With r2SCAN+rVV10, we obtain for a surface O atom (bonded to 2 Ga, and to B of the adsorbate; level with the adsorbate-free surface's top heavy atom) beside reacted BCl3 (split into BCl2 (on Ga and O) and Cl (on Ga)) on pristine β-Ga2O3(010) (surface coverage 0.73 nm⁻²) (remark: the surface is metastable, as it has a lower form; other products may be lower) a shortest O–Ga bond of 1.94 Å, an O-Ga bond length (max) of 1.98 Å and an O(surface)-B(adsorbate) bond distance of 1.44 Å.